First-principles data

rVV10 predicts that a sheet of PbAt2 (two layers, parallel, At over Pb) has an interlayer binding energy Eb of the two sheets of 0.270 J/m2.
rVV10 predicts that a 2D sheet of boron monoselenide (180°-twisted bilayer with Se in the hollow position) has an interlayer binding energy Eb of the two sheets of 0.334 J/m2.